Calculated properties

crystal  space group  system  method  remark  surface formation energy [J/m^2]
Ba4PdAu(001) slab  C2/c, #15  6.4 Å thick  HISS  doubtful: it includes the strain energy of another functional's geometry  0.3
SrTiSn3(11-20) slab  P63/mmc, #194  6.9 Å thick  SevenNet-l3i5 (machine-learned potential)  -  0.7
CsNaPo(100) slab  P4/nmm, #129  10.7 Å thick  PET-MAD-S 1.6 (machine-learned potential)  -  0.3
Sc2Ni2Si(010) slab  C2/c, #15  7.5 Å thick  DFT-HSE06  doubtful: it includes the strain energy of another functional's geometry  1.8
Zn2SiF8(001) slab  C2/m, #12  8.5 Å thick  DFT-r2SCAN  -  0.2
potassium azide(11-20) slab  R-3m, #166  10.3 Å thick  DFT-r2SCAN  -  0.2
NiCu3(001) slab  Pmmn, #59  12.9 Å thick  MACE-MPA-0 (machine-learned potential)  -  1.4
YZrPSe(11-20) slab  R3m, #160  7.5 Å thick  mBEEF  doubtful: it includes the strain energy of another functional's geometry  1.2
Mg2Y3Au3Zn(010) slab  Amm2, #38  13.0 Å thick  DFT-r2SCAN  -  1.3
ordered Mg0.5Hg0.5Te(11-20) slab  P3m1, #156  4.6 Å thick  DFT-HSE06  -  0.2
triiron aluminide(10-11) slab  P63/mmc, #194  9.0 Å thick  BLYP  doubtful: it includes the strain energy of another functional's geometry  1.6
Zr3Ti2Zn(110) slab  P4/mmm, #123  6.4 Å thick  DFT-HSE06  doubtful: it includes the strain energy of another functional's geometry  1.6